Calculated properties

LiHgRhF6 [P-31c]
functional: DFT (r2SCAN)
calculated smallest direct gap: 1.94 eV
calculated Eg^SOC: 1.83 eV

Rb3Ba2NpO6 [C2/m, monoclinic]
functional: DFT (r2SCAN)
energy above the ground-state hull: 0.0 meV/atom
E_coh per atom: 4.88 eV per atom
ρ: 5.88 g cm⁻³
formation energy E_f calculated with spin–orbit coupling (SOC): -2.579 eV per atom

SrP2 [P21/m, monoclinic]
functional: DFT (r2SCAN)
shortest P–P bond length: 2.24 Å
nearest-neighbour Sr–P distance: 3.07 Å

Rb2NaLuI6 [Fm-3m, cubic]
functional: r2SCAN+rVV10
electric field gradient (EFG) Vzz at rubidium nuclei: 0.00 ×10²¹ V/m²
electric field gradient (EFG) Vzz at sodium nuclei: 0.00 ×10²¹ V/m²
electric field gradient (EFG) Vzz at lutetium nuclei: 0.00 ×10²¹ V/m²
electric field gradient (EFG) Vzz at iodine nuclei: 15.3 ×10²¹ V/m²
electric field gradient asymmetry η at the iodine nucleus: 0.00
magnitude of e²qQ/h at the I site: 254 MHz